Relaxed structures from a DFT study of the etch step (*O)SiF3 + F(g) → *O• + SiF4(g) (F• breaking the last Si-O back bond, from the Si side; once the site has reacted with 2 HF) on amorphous SiO2 with 4.1 F per nm²

They can include metastable forms and reference structures, such as a clean host or a free molecule. Learned potentials proposed many of the starting structures, and made any amorphous part.

A slab (F9H8O54Si29, net moment 1 μB), relaxed in r2SCAN+rVV10 with the first 34 atoms held:
100
Lattice="12.0481 0 0 -0.1842 12.0409 0 0 0 25" pbc="T T F"
H 6.495 8.504 6
H 1.397 2.37 6.221
H 5.891 4.253 6.189
H 11.44 11.547 6.235
O 0.269 11.591 6.618
O 0.771 2.226 6.933
O 8.161 3.645 7.092
H 10.633 4.226 7.212
Si 6.606 3.958 7.436
Si 6.571 8.685 7.449
Si 0.771 0.764 7.654
O 7.192 10.182 7.744
H 2.94 4.14 7.884
Si 9.444 3.98 8.027
O 5.941 2.668 8.148
O 7.549 7.546 8.092
O 5.076 8.57 8.086
O 2.237 0.405 8.21
O 6.488 5.182 8.481
O 9.145 0.083 8.704
O 11.695 0.874 8.784
O 9.067 5.368 8.81
O 3.884 10.753 8.875
O 9.703 2.679 8.951
Si 7.654 6.183 8.968
Si 7.948 10.878 9.001
Si 3.326 0.06 9.347
Si 10.2 1.178 9.301
Si 4.285 9.267 9.312
O 8.806 9.659 9.647
O 2.968 8.441 9.835
O 6.863 11.426 10.101
O 5.329 9.28 10.562
O 2.308 11.819 10.685
Si 2.941 4.271 9.351
O 2.968 5.868 9.498
Si 5.337 2.521 9.636
O 4.482 1.15 9.661
O 4.315 3.708 10.001
O 1.711 3.578 10.175
O 7.361 6.456 10.537
O 6.603 2.685 10.631
Si 2.856 7.025 10.591
O 10.25 1.036 10.903
Si 9.278 9.534 11.198
O 1.442 6.798 11.349
O 10.828 9.885 11.392
O 4.156 7.04 11.577
Si 1.271 3.25 11.717
Si 7.157 11.542 11.709
O 11.708 3.076 11.773
O 8.998 8.057 11.769
Si 7.538 2.56 11.938
O 9.05 3.141 11.887
Si 4.983 8.41 11.922
Si 10.381 2.188 12.044
Si 7.689 7.134 11.962
O 8.407 10.594 12.049
Si 2.041 0.271 12.148
O 7.705 0.988 12.181
O 2 1.89 12.227
O 0.358 11.773 12.309
O 6.423 7.992 12.508
O 1.687 4.529 12.65
Si 11.626 10.419 12.692
Si 1.222 6.08 12.79
O 5.988 11.137 12.761
O 4.023 9.254 12.904
O 8.024 6.042 13.104
O 0.589 9.224 13.092
F 4.219 3.057 13.227
O 6.788 3.273 13.179
O 2.794 11.615 13.274
O 11.741 6.123 13.36
O 10.417 1.481 13.481
O 2.034 7.059 13.82
O 10.645 10.877 13.894
Si 5.474 3.551 14.015
Si 3.428 10.302 13.989
F 5.329 5.083 14.329
Si 1.291 8.432 14.326
Si 6.127 11.064 14.391
Si 10.718 0.32 14.578
Si 8.31 6.13 14.685
F 7.109 9.897 14.756
Si 11.341 6.55 14.888
O 2.369 9.481 14.916
O 4.638 10.802 14.941
O 9.756 6.748 14.997
O 6.969 0.338 15.068
F 0.089 0.638 15.196
F 8.198 4.676 15.273
O 0.097 7.905 15.302
H 6.419 1.073 15.361
F 5.536 2.758 15.375
F 7.241 7.015 15.406
F 3.338 4.736 15.461
H 8.707 0.353 15.581
O 9.659 0.34 15.768
F 11.773 5.39 15.858
